Calculated properties

GaHg2CuTe3S (space group No. 8) by DFT-PBEsol (remark: without LO-TO splitting) → highest-frequency Γ mode without LO–TO splitting 287 1/cm
O1-NiO2 (space group P-3m1), -1.6% uniaxial strain along [1-100] by DFT (LDA) (remark: doubtful: it relaxed to a cell whose proportions differ from the given one's by over 8%; without LO-TO splitting) → highest-frequency Γ mode without LO–TO splitting 669 1/cm
PtMo (space group No. 51), +0.5% uniaxial strain along [001] by MEAM (force field) (remark: without LO-TO splitting) → highest-frequency Γ mode without LO–TO splitting 337 1/cm
Cd2Mg2S3Te (space group No. 160) by DFT-PBEsol (remark: without LO-TO splitting) → highest-frequency Γ mode without LO–TO splitting 372 1/cm